Q: What does HSE06 hybrid DFT give for neutral Au on the Cd site (Au_Cd) in CdAuRbS₂ in Pcca, no. 54 (40-site supercell, all Δμ = 0 relative to the elemental phases)?
A: The E_f is 2.2 eV.

Q: What does DFT (PBEsol) give for a neutral missing C atom (v_C) (site 3 of 5) in MoZr₂Ti₂C₅ in R3m, no. 160 (40-site supercell, all Δμ = 0 relative to the elemental phases)?
A: The E_f is 1.0 eV.